compound & symmetry & system & functional & remark & result & lab value \\
\hline
ordered InP$_{0.5}$As$_{0.5}$ & P-4m2, #115 & - & GGA-PBE & - & lowest optical phonon frequency at Γ (imaginary shown as negative) 58.12 cm-1 & - \\
InS & C2/m & - & revPBE+D3(BJ) & - & lowest optical phonon frequency at Γ (imaginary shown as negative) 49.55 cm-1 & - \\
Mg$_2$GeSiO$_6$ & R3, #146 & - & MACE-MPA-0+D3(BJ) (machine-learned potential) & - & lowest optical phonon frequency at Γ (imaginary shown as negative) 236.7 cm-1 & - \\
ordered Ge$_{1.5}$Si$_{1.5}$N$_4$ & R3, #146 & - & PET-OMat-S (machine-learned potential) & - & lowest optical phonon frequency at Γ (imaginary shown as negative) 168.9 cm-1 & - \\
Pb$_2$BiNbO$_6$ (lead bismuth niobium oxide) & P4/mmm, #123 & - & MACE-MPA-0 (machine-learned potential) & - & lowest optical phonon frequency at Γ (imaginary shown as negative) -265.4 cm-1 & - \\
Ta2O5 & Pbam & -3% biaxial strain in the (001) plane & GGA-PBEsol & - & lowest optical phonon frequency at Γ (imaginary shown as negative) -32.79 cm-1; ε$_∞$ (isotropic average) 4.202; directionally averaged long-wavelength refractive index 2.050 & unstrained Ta2O5 (phase not stated): electronic permittivity 4.84 (from refractive index squared), refractive index 2.24 (single crystal, at 514.5 nm) \\
Li-Ru-Sc compound LiRuSc$_2$ & Fm-3m, #225 & - & DFT-LDA & - & lowest optical phonon frequency at Γ (imaginary shown as negative) 169.3 cm-1 & - \\
Pd$_5$TlSe (palladium thallium selenide) & P4/mmm, #123 & at the lattice parameters of Pd$_5$CaSe & GGA-PBEsol & - & lowest optical phonon frequency at Γ (imaginary shown as negative) 83.35 cm-1 & - \\
C15 ZrZn2 & Fd-3m & - & GGA-PBEsol & - & lowest optical phonon frequency at Γ (imaginary shown as negative) 100.8 cm-1 & - \\
ordered Si$_{0.5}$Ge$_{0.5}$ & P3m1, #156 & uniaxial strain ∥ [0001]: +2% & GFN1-xTB (tight binding) & - & lowest optical phonon frequency at Γ (imaginary shown as negative) 56.87 cm-1 & - \\
Na4HgSb2 & R-3m & - & WC & - & lowest optical phonon frequency at Γ (imaginary shown as negative) 26.51 cm-1 & - \\
Hf$_2$ZrVN$_4$ (hafnium zirconium vanadium nitride) & Cmmm, #65 & - & PET-OMat-S (machine-learned potential) & - & lowest optical phonon frequency at Γ (imaginary shown as negative) -41.83 cm-1 & - \\
ordered W$_{0.5}$Mo$_{0.5}$O$_3$ & P4/mmm, #123 & - & CHGNet 0.3.0 (machine-learned potential) & - & lowest optical phonon frequency at Γ (imaginary shown as negative) -196.1 cm-1 & - \\
GeAl$_2$ & P-3m1, #164 & - & PET-MAD-S 1.6 (machine-learned potential) & - & lowest optical phonon frequency at Γ (imaginary shown as negative) 56.32 cm-1 & - \\
CrTiMoN$_3$ (chromium titanium molybdenum nitride) & P3m1, #156 & - & MACE-MPA-0 (machine-learned potential) & - & lowest optical phonon frequency at Γ (imaginary shown as negative) 46.12 cm-1 & - \\
La-Hg compound LaHg$_2$ & P6/mmm, #191 & - & GGA-PBEsol & doubtful & lowest optical phonon frequency at Γ (imaginary shown as negative) 46.85 cm-1 & - \\